DFT results

PBEsol run on NbRh₂Zn in #139, neutral antisite Rh on the Nb sublattice, relative to the pure elements, supercell of 32 atoms finished: formation energy = 1.40 eV
HSE06 run on MgScAu2Si2 in P-6m2, neutral Au-on-Sc antisite, 24-atom cell, from the pure elements (remark: doubtful: it includes the strain energy of another functional's geometry) finished: formation energy = 3.44 eV
r²SCAN run on Sr2Ta5O9 in P4/mmm, neutral O vacancy (site 1 of 4), 32-atom cell, from the pure elements finished: formation energy = 6.21 eV
PET-MAD-S 1.6 (machine-learned potential) run on SrNiSi2 in R3m, neutral Si interstitial, 32-atom cell, from the pure elements finished: formation energy = 1.58 eV
PET-OMat-S (machine-learned potential) run on HfZrS₂Se₂ in #11, neutral antisite Zr on the Hf sublattice, relative to the pure elements, supercell of 24 atoms (remark: doubtful: it includes the strain energy of another functional's geometry) finished: formation energy = 0.04 eV
r²SCAN run on TiAg2Al9 in P4/mmm, neutral Ag vacancy, 48-atom cell, from the pure elements finished: formation energy = 0.11 eV
HSE06 run on YLu₂ScO₆ in #146, neutral vacant Lu site (site 1 of 2), relative to the pure elements, supercell of 30 atoms (remark: doubtful: it includes the strain energy of another functional's geometry) finished: formation energy = 14.34 eV
HSE06 run on Y₆As₅Bi in #12, neutral O interstitial defect, relative to the pure elements, supercell of 36 atoms (remark: doubtful: it includes the strain energy of another functional's geometry) finished: formation energy = -1.59 eV
SCAN+rVV10 run on Heusler V₃Al, neutral vacant vanadium site (next to 8 V), V-rich limit, 32-atom supercell (remark: doubtful: it includes the strain energy of another functional's geometry) finished: formation energy = 1.77 eV
r²SCAN run on GeSi₆C₆Sn in #8, neutral vacant Si site (site 5 of 6), relative to the pure elements, supercell of 28 atoms finished: formation energy = 0.79 eV
PBEsol run on NbWMo₆ in #123, neutral vacant Nb site, relative to the pure elements, supercell of 32 atoms finished: formation energy = 3.84 eV
HSE06 run on Sc4PSe2S in P2/m, neutral Se-on-S antisite, 32-atom cell, from the pure elements (remark: doubtful: it includes the strain energy of another functional's geometry) finished: formation energy = 0.58 eV